DFT results

With r²SCAN, we obtain for Sc6PdIn2 in #189 a unscreened plasma energy of free electrons of 2.86 eV, a least unscreened plasma energy over polarisations of 1.50 eV, a lowest plasmon of 12.74 eV, a plasmonic quality −ε1/ε2 at 633 nm of 0.03, a sunlight absorbed by an opaque piece of 48 % and a daylight through a 10 nm film of 34 %.

With r²SCAN, we obtain for MnAl in #51 a states at the Fermi level of 0.47 per eV per atom.

Calculations on ScB3O6 in #5 with r²SCAN yield a field gradient Vzz (Sc) of -3.95 ×10²¹ V/m², a field gradient's asymmetry (Sc) of 0.36, a quadrupole coupling size (Sc) of 21.0 MHz and a highest NQR line (Sc) of 4.44 MHz.

Calculations on Li3CrO4 in P212121 with r²SCAN+U shifted to the HSE06 gap yield a calculated onset above band gap of 0.02 eV, an onset of direct absorption at 10 per μm of 2.51 eV, a direct absorption at 589 nm of 0.00 per μm and an efficiency of an ideal solar cell 0.5 μm thick by direct absorption of 8.4 %.

With HSE06, we obtain for SnGeS2 in P21/m a calculated band gap of 1.15 eV.

Calculations on Ti3Rh2 in #123 with r²SCAN yield an interband ε2 (0.5 eV) of 94, an interband ε2 (0.75 eV) of 58, an interband ε2 (1 eV) of 38, an interband ε2 (1.25 eV) of 25, an interband ε2 (1.5 eV) of 21 and an interband ε2 (2 eV) of 15.

Calculations on half-Heusler GdNiBi with r²SCAN yield an energy above hull of 4 meV/atom, a cohesive energy of 4.37 eV/atom, a density of 10.32 g/cm³ and a formation energy with spin-orbit coupling of -0.689 eV/atom.

With r²SCAN, we obtain for HfNbSnB in #164 an electrons per atom (filled shells, Hf 5d) of 3.0, a band centre from the Fermi level (filled shells, Hf 5d) of -2.21 eV, an electrons per atom (filled shells, Nb 4d) of 4.2, a band centre from the Fermi level (filled shells, Nb 4d) of -2.54 eV, an electrons per atom (filled shells, Sn 5s) of 1.4 and a band centre from the Fermi level (filled shells, Sn 5s) of -7.48 eV.

Calculations on SrYON in Pbcm with r²SCAN yield an electrons per atom (filled shells, Y 4d) of 1.5, a band centre from the valence band top (filled shells, Y 4d) of -1.91 eV, an electrons per atom (filled shells, O 2p) of 5.3, a band centre from the valence band top (filled shells, O 2p) of -3.05 eV, an electrons per atom (filled shells, N 2p) of 4.3 and a band centre from the valence band top (filled shells, N 2p) of -1.33 eV.

Calculations on Ta2CSe2 in #166 with r²SCAN+rVV10 yield an interband ε2 (0.5 eV) of 43, an interband ε2 (0.75 eV) of 41, an interband ε2 (1 eV) of 26, an interband ε2 (1.25 eV) of 12, an interband ε2 (1.5 eV) of 7.3 and an interband ε2 (2 eV) of 7.5.

With r²SCAN+rVV10, we obtain for Na2PrErTe4 in #10 a nearest neighbours (Er–Te) of 3.07 Å, a nearest neighbours (Na–Te) of 3.17 Å and a nearest neighbours (Pr–Te) of 3.17 Å.

Calculations on Ba2Pd4CuGa3 in #115 with r²SCAN yield an energy of formation of -0.60 eV/atom.

Calculations on ScAu8Zn2 in #12 with r²SCAN yield an absorption of a small sphere in water (400 to 700 nm) of 16 μm²/μm³ and an absorption of a small sphere in water (700 to 1350 nm) of 3.3 μm²/μm³.

With r²SCAN+rVV10, we obtain for Na2USn2S6 in C2/m a hole mass (along b) of 0.80 m_e, a hole mass (at 5° from a) of 0.91 m_e and a hole mass (at 5° from the normal to the ab plane) of 15 m_e.

With r²SCAN, we obtain for LaCrMnC2 in #119 a quadrupole coupling size (Cr) of 12.1 MHz, a highest NQR line (Cr) of 6.04 MHz, a field gradient Vzz (Mn) of 5.35 ×10²¹ V/m², a field gradient's asymmetry (Mn) of 0.00, a quadrupole coupling size (Mn) of 42.7 MHz and a highest NQR line (Mn) of 12.8 MHz.

Calculations on Ba2SrUO6 in #148 with r²SCAN yield a field gradient Vzz (Ba) of 10.1 ×10²¹ V/m², a field gradient's asymmetry (Ba) of 0.00, a quadrupole coupling size (Ba) of 57.7 MHz, a highest NQR line (Ba) of 28.9 MHz, a field gradient Vzz (Sr) of 4.31 ×10²¹ V/m² and a field gradient's asymmetry (Sr) of 0.00.

Calculations on BaLa2Te3 in Immm with r²SCAN+rVV10 yield an electrons per atom (filled shells, Ba 5p) of 6.0, a band centre from the Fermi level (filled shells, Ba 5p) of -14.46 eV, an electrons per atom (filled shells, La 5d) of 2.2, an electrons per atom (filled shells, La 4f) of 0.2, a band centre from the Fermi level (filled shells, La 4f) of -2.17 eV and an electrons per atom (filled shells, Te 5s) of 1.7.

Calculations on RbTb2CuS4 in #63 with r²SCAN yield a distance to the next valence band of 0.03 eV.

Calculations on AgTe2Se in #160 with r²SCAN+rVV10 yield a colour CIELAB (L*) of 93, a colour CIELAB (a*) of 0.00, a colour CIELAB (b*) of 0.00 and a colour CIELAB (C*) of 0.00.

With r²SCAN+rVV10, we obtain for RbKAsCl6 in #149 a field gradient Vzz (Rb) of -0.059 ×10²¹ V/m², a field gradient's asymmetry (Rb) of 0.00, a quadrupole coupling size (Rb) of 0.191 MHz, a highest NQR line (Rb) of 0.095 MHz, a field gradient Vzz (K) of 1.73 ×10²¹ V/m² and a field gradient's asymmetry (K) of 0.00.

With r²SCAN+U+rVV10, we obtain for KCoMoCl6 in #5 a net moment of 0.00 μB/atom.

With r²SCAN+rVV10, we obtain for C11H11BrS3Si in #2 an electron density of states mass of 2.2 m_e, an effective density of conduction states at 300 K of 7.9e+19 per cm³, a distance to the next conduction band of 0.06 eV, a hole mass of 11 m_e, a hole density of states mass of 11 m_e and an effective density of valence states at 300 K of 9.5e+20 per cm³.

With r²SCAN, we obtain for Y3Co4Al4 in I-43m a volume of 17.5 Å³/atom.

Calculations on Sr2IrAuC in #123 with r²SCAN yield a colour CIELAB (L*) of 75, a colour CIELAB (a*) of -2, a colour CIELAB (b*) of 9 and a colour CIELAB (C*) of 9.